DFT results

1. SiGe/Sc0.6Ti0.4O1.7 interface: r²SCAN with hybrid band edges (remark: a learned potential made the glass; this method failed its lab check) electron barrier 1.162 eV, hole barrier 3.19 eV
2. YAu/InP(001) Schottky contact: r²SCAN with HSE06 band edges (remark: this method failed its lab check) electron barrier -0.15 eV, hole barrier 1.49 eV
3. amorphous Al1O0.33N0.78 on monolayer WSe2: r²SCAN with hybrid band edges (remark: a learned potential made the glass; this method failed its lab check) electron barrier 0.983 eV, hole barrier 1.617 eV
4. orthorhombic InPO4(112) covered by cubic FeCo(110): r²SCAN+rVV10 with HSE06 band edges (remark: this method failed a lab check: a barrier's change between two metals on one substrate) electron barrier 1.29 eV, hole barrier 3.24 eV
5. WSi2/Ge(110) Schottky contact: r²SCAN with HSE06 band edges electron barrier 0.57 eV, hole barrier 0.09 eV
6. Au2Bi/3C-SiC(110) Schottky contact: r²SCAN with HSE06 band edges (remark: this method failed its lab check) electron barrier 0.44 eV, hole barrier 1.78 eV
7. CaCO3(10−14) with an Ag(111) overlayer: r²SCAN+rVV10 with HSE06 band edges electron barrier 3.66 eV
8. Ni5Ga3/GaN(0001) Schottky contact: r²SCAN with HSE06 band edges (remark: this method failed its lab check) electron barrier 0.98 eV, hole barrier 2.17 eV
9. cubic GaSb(110) covered by tetragonal FeNi(100): r²SCAN+rVV10 with HSE06 band edges (remark: this method failed a lab check: a barrier's change between two metals on one substrate) electron barrier 0.50 eV, hole barrier 0.12 eV
10. VN/ZnO(000-1) Schottky contact: r²SCAN with HSE06 band edges (remark: this method failed its lab check) electron barrier -0.43 eV, hole barrier 2.93 eV
11. orthorhombic Ba3P4(110) covered by orthorhombic FeB(110): r²SCAN+rVV10 with HSE06 band edges (remark: this method failed a lab check: a barrier's change between two metals on one substrate) electron barrier 0.72 eV, hole barrier 0.35 eV
12. 1L-α-In2Se3 (octahedral In down) contacted by TiN(110): r²SCAN+rVV10 with HSE06 band edges (remark: the sheet didn't stay whole; this method failed a lab check: a barrier's change between two contacts, against spectra) electron barrier -0.056 eV, hole barrier 1.594 eV